Compound & Space group & System & Method & Remark & Average electron effective mass [m_0] & observed \\
\hline
rhombohedral SnAsS3 & R-3, rhombohedral & - & LDA & - & 0.43 & - \\
monoclinic C10H2I2O2S2 & P21/c, monoclinic & at a pressure of 3 GPa & optB88-vdW & - & 2.39 & - \\
cubic CsH & Pm-3m, cubic & +3% biaxial strain parallel to (111), zero out-of-plane strain & r²SCAN & doubtful & 0.40 & - \\
monoclinic YLiI4 & C2/m, monoclinic & - & rev-vdW-DF2 & - & 0.77 & - \\
monoclinic MgGeO3 & P21/m, monoclinic & at a pressure of 2 GPa & OFR2 & - & 0.37 & - \\
monoclinic ordered W0.25Mo0.75S1.75Te0.25 & Pm, monoclinic & - & r2SCAN+rVV10 & - & 0.61 & - \\
trigonal InSbS3 & P3m1, trigonal & - & rVV10 & - & 0.24 & - \\
orthorhombic Hf2PbBaO6 & Pmm2, orthorhombic & +6.75% [001]/[010] shear strain & r²SCAN & - & 0.94 & - \\
monoclinic Be3Hg2Se3Te2 & Cm, monoclinic & uniaxial strain ∥ [010]: -2% & r²SCAN & - & 0.15 & - \\
HfSn2PtS8 & C2/m & - & GGA-PBEsol & doubtful & 0.39 & - \\
ZnS & P3m1 & -1.6% biaxial strain in the (11-20) plane & HSE06 & - & 0.20 & unstrained ZnS (phase not stated): electron mass = 0.28 m_e (at Γ) \\
tetragonal BaCsP & P4/nmm, tetragonal & - & r2SCAN+D4 & - & 0.35 & - \\
trigonal Ca2OF2 & P-3m1, trigonal & - & r²SCAN & - & 0.48 & - \\
SrIn2S4 & I422 & - & GGA-PBEsol & - & 0.27 & - \\
monoclinic C10H8N6 & P21, monoclinic & at a pressure of 0.5 GPa & HISS & - & 3.15 & - \\
ferroelectric LiNbO3 & R3c & - & r²SCAN & doubtful & 1.11 & - \\
trigonal Mg3Cd3S2Se4 & P3m1, trigonal & uniaxial strain ∥ [11-20]: -3% & GGA-PBEsol & - & 0.15 & - \\
orthorhombic BeCd3S2Te2 & Pmm2, orthorhombic & - & GGA-PBEsol & - & 0.11 & - \\
monoclinic Ag3Cs2I2Br3 & C2/m, monoclinic & - & HSE06 & - & 0.31 & - \\
monoclinic ordered Mg0.375Cd0.25Zn0.375O & Cm, monoclinic & at a pressure of 12 GPa & r²SCAN & - & 0.29 & - \\
rhombohedral ordered Mg0.2Cd0.8Se0.4Te0.6 & R3m, rhombohedral & - & r²SCAN & - & 0.12 & - \\
Al2CS & I-42d & - & HSE06 & - & 0.31 & - \\
rhombohedral Bi4Au3AgO8 & R-3m, rhombohedral & - & TASK & - & 0.47 & - \\
rhombohedral AlGa2In4P7 & R3m, rhombohedral & - & WC & - & 0.09 & - \\